Computed values

DFT-LDA run on hexagonal Fe1 Si1 [P6/mmm] finished: net moment = 0.5 μB/atom; vs measured: Fe1 Si1 (phase not stated): saturation moment per atom 0.1 μB (5 K, disordered alloy, per Fe atom, magnetisation measurements)
BEEF-vdW run on tetragonal C1 Ge13 [I-4m2] finished: calculated band gap = 0.0 eV
GW (G₀W₀@PBEsol) run on hcp Cu [P63/mmc] finished: density of states within about 0.2 eV of the Fermi level = 0.325 states/eV per atom, mean Fermi velocity = 9.856 10⁵ m/s
r2SCAN meta-GGA run on tetragonal Cu2 Ir3 Ni1 [P4mm] finished: volume = 13 Å³/atom
r2SCAN meta-GGA run on orthorhombic Pb3 S2 Te3 Zn2 [Imm2] finished: energy of formation = -0.4 eV/atom
r2SCAN meta-GGA run on tetragonal Al3 Ni2 [I4/mmm], ε_[100] = -2.4%, uniaxial finished: density of states within about 0.2 eV of the Fermi level = 0.246 states/eV per atom, energy relative to the unstrained cell = 1.409 meV/atom, uniaxial stress, positive in tension = -1.534 GPa
PBEsol+SOC run on orthorhombic Eu1 Pd1 [Cmcm] (remark: doubtful: the average over energy may be far from the value at the Fermi level itself, and can even change the other way) finished: density of states within about 0.2 eV of the Fermi level = 3.393 states/eV per atom
BLYP run on trigonal Hg2 Mg2 S1 Te3 [P3m1] finished: calculated band gap = 0.0 eV